scheelite-type SrZnF4 | HSE06 hybrid DFT | heat of formation -3.29 eV/atom
RuZn3 in No. 221 | linear response in PBEsol | electron-phonon mass enhancement parameter λ 0.38
Na2ReNCl4 in No. 44 | rev-vdW-DF2 | crystal density 3.33 g cm⁻³ | E_compound − E_competing phases 173 meV/atom
HfTi2Se3S3 in No. 146 | r²SCAN+D4 | crystal density 5.08 g cm⁻³ | E_compound − E_competing phases 21 meV/atom
TaSF3 in Immm | r²SCAN+rVV10 | heat of formation -2.60 eV/atom
Na2CdTiS4 in No. 82 | r²SCAN+rVV10 | crystal density 2.74 g cm⁻³ | E_compound − E_competing phases 80 meV/atom | cohesion energy 3.86 eV/atom
TiBe2 in No. 227 | r2SCAN meta-GGA | heat of formation -0.25 eV/atom
YHSe in P-6m2 | AMSET (r²SCAN's bands fitted to HSE06's, with spin-orbit coupling) | μ_h (AMSET, 300 K) 230 cm2/V·s | maximum p-type power factor at 300 K from AMSET 8.2 μW/(cm K²) | AMSET thermopower at 300 K for 10¹⁹ cm⁻³ hole doping 151 uV/K | p-type conductivity at p = 10¹⁹ cm⁻³ and 300 K (AMSET) 338 S/cm | peak p-type ZT at 300 K with an assumed lattice thermal conductivity 0.19 | second-best-axis μ_p at 300 K computed with AMSET 315 cm2/V·s
Li15(N3)Te7 in No. 8 | HSE06 hybrid DFT | net magnetic moment μ 0.00 μ_B/atom
Sr3O2(O2) in No. 44 | r2SCAN meta-GGA | optical permittivity ε_opt 3.32 | lowest Γ-point optical vibrational wavenumber 89 cm⁻¹ | highest zone-centre phonon wavenumber with the longitudinal-optical (LO) correction 1003 cm⁻¹ | lowest polar phonon frequency 89 cm⁻¹ | zero-frequency birefringence 0.37
NaBaIr4As4 in No. 65 | r²SCAN+rVV10 | current spin polarisation (positive for majority spin) 0.0 % | rms Fermi velocity 5.73 10⁵ m/s | minimum plasma frequency over all directions 3.08 eV | ρλ product 28.3 10⁻¹⁶ Ω m² | minimum ρλ over the transport axes 24.4 10⁻¹⁶ Ω m² | highest ρλ among the transport axes 32.8 10⁻¹⁶ Ω m²
Ti5Sn3O in No. 193 | r2SCAN meta-GGA | crystal density 6.78 g cm⁻³ | E_compound − E_competing phases 13 meV/atom | cohesion energy 4.93 eV/atom | density of states at the Fermi level 0.61 per eV per atom
Ge2ON2 in No. 36, temperature: 300 | r2SCAN meta-GGA | phonon thermal conductivity κ_ph in the direction where it is highest, from the Boltzmann equation with r2SCAN at 300 K 48.55 W m-1 K-1 | Tr(κ_L)/3 of the isotopically pure material at 300 K (BTE, r2SCAN functional) 43.25 W m-1 K-1 | four-phonon contribution to the total scattering rate of heat-carrying phonons at 300 K (BTE, r2SCAN) 8 % | phonon mean free path at 50% cumulative lattice thermal conductivity at 300 K (BTE, r2SCAN) 228.9 nm
Ba2(BH4)Br3 in No. 160 | r²SCAN+rVV10 | G-modulus 10.2 GPa | modulus of elasticity in tension 27.4 GPa
HfNbMo4 in No. 123 | r2SCAN meta-GGA | crystal density 10.79 g cm⁻³ | E_compound − E_competing phases 29 meV/atom | cohesion energy 6.00 eV/atom | density of states at the Fermi level 0.52 per eV per atom
Li3NbS4 in No. 215 | r²SCAN+rVV10 | cell volume per atom 26.9 Å3/atom